Co7Ni in Fm-3m
functional: GGA-PBEsol
stiffness matrix element C44: 163.7 GPa
largest atomic spin magnetic moment: 1.665 μ_B
νH: 0.304

GeSi3C in R-3m, neutral Ge antisite on the Si site (site 1 of 3), 40-atom cell, chemical potentials of the pure elements
functional: r2SCAN meta-GGA
formation energy E_f: 0.16 eV

YRh5SnP2 in P4/mmm, neutral P vacancy, 36-atom cell, chemical potentials of the pure elements
functional: HSE06 hybrid DFT
remark: doubtful: it includes the strain energy of another functional's geometry
formation energy E_f: 4.45 eV

In5AsSb4 in I-4, (100) surface, 15.2 Å film
functional: HSE06 hybrid DFT
calculated band-gap energy: 1.08 eV